Calculated properties

With r2SCAN+SOC, we obtain for CN3VW3 (No. 25) a volume of 9.8 Å³ per atom.